Within PBEsol, Rb2AsF5 in I4mm is found to have a single-crystal elastic constant C33 of 29.73 GPa, a single-crystal elastic constant C44 of 6.64 GPa, a VRH Poisson's ratio of 0.313, a longitudinal acoustic velocity (polycrystalline average) of 2.777 km/s, a transverse elastic wave velocity in the polycrystal of 1.448 km/s and a Debye characteristic temperature from elastic data of 179.9 K.
GaIn2AsSb2 in P3m1 ((0001) biaxial strain, ε = +1.5%) was studied in WC, where its computed band gap equals 0.00 eV.
InCoIrSc in F-43m was studied in PET-OMat-S (machine-learned potential), where its formation energy equals -0.44 eV/atom.
Within HSE06, Ga5AlN6 in C222 is found to have an electron band mass of 0.22 m0.